Computed values

Q: What does r2SCAN+rVV10 give for a free-standing (101) film of 8 cation layers cut from polar orthorhombic (Pca21) Hf0.5Zr0.5O2 (polar axis c, Hf and Zr in alternate planes, with 2 × (F⁻ added on the positive face and O replaced by F on the negative face) per 37 Å² cell) (remark: not checked against measurements; the bare film is only metastable; it may have no barrier to the lower form; only metastable)?
A: The IE shift vs. bare film (from bulk E<sub>v</sub>, avg. of both faces) is 0.06 eV.

Task: estimate the one-shot HSE06 on r2SCAN+rVV10 orbitals and geometries result for an isolated slab with 8 metal-atom layers built from bulk ferroelectric Pca21 ZrO<sub>2</sub> in the (011) orientation (polar c axis, 1 NH substituting for O per face in a 38 Å² surface cell) (remark: not checked against measurements; the bare film is only metastable; it may have no barrier to the lower form; sensitive to the arrangement of H; only metastable).
Answer: IE shift vs. bare film (from bulk E<sub>v</sub>, avg. of both faces) -0.07 eV